DFT results

Within DFT (PBEsol), Ti2PdZn in P4/mmm (+2% biaxial strain in the (001) plane) (remark: without LO-TO splitting) is found to have an ω_max(Γ) of 260 cm-1. Rb in #1 was studied in DFT (PBE), where its density equals 1.558 g/cm³, its mean NN distance equals 4.890 angstrom, its length of lattice vector a equals 8.315 angstrom, its b equals 8.319 angstrom, its c equals 11.84 angstrom and its minimum pair distance r_min around Rb sites equals 4.874 angstrom. Measurements on Rb (cubic, Im-3m) find a density of 1.53 g/cm³. Within DFT (PBEsol), Ge₃HfO₈ in #71 is found to have a conduction-band effective mass of 0.27 m_e. TiZr₂Se₆ in #148 was studied in DFT-LDA (remark: without LO-TO splitting), where its ω_max(Γ) equals 268 cm-1. Within HSE06@PBE, Ga₃P₂As in #9 (-3% biaxial strain in (001), no Poisson relaxation) is found to have a computed direct band gap of 2.422 eV. Within AM05, BaSrHf₂O₆ in #123 (+2% strain applied along the [001] axis) is found to have a computed bandgap of 3.5 eV. Hf₃Mo₂WC₃N₃ in #157 was studied in DFT (PBEsol), where its length of lattice vector a equals 5.144 angstrom, its c equals 5.736 angstrom, its density equals 12.50 g/cm³, its mean NN distance equals 2.196 angstrom, its shortest center-to-vertex distance in the W coordination polyhedron equals 2.152 angstrom and its longest W–neighbour distance in the first coordination sphere equals 2.179 angstrom. delafossite YCuO₂ in #166 was studied in MACE-MPA-0 (machine-learned potential), where its volume per atom equals 16 Å3/atom. Fe₆PtPd in #123 was studied in vdW-DF-cx, where its mean density of states in a window of roughly ±0.2 eV centred on E_F equals 1.119 states/eV per atom, its spin polarization near the Fermi level equals -55.07 % and its highest spin magnetic moment among all atomic sites equals 2.676 Bohr magnetons. InScAlN₃ in #156 was studied in DFT (PBEsol), where its formation enthalpy equals -1.0 eV/atom. Within DFT (PBE), SiGe in P63/mmc is found to have a volume per atom of 18 Å3/atom. Within GFN1-xTB (tight binding), W₆ZnSiSe₆ in #174 (at 3 GPa) is found to have a mean density of states in a window of roughly ±0.4 eV centred on E_F of 0.139 states/eV per atom.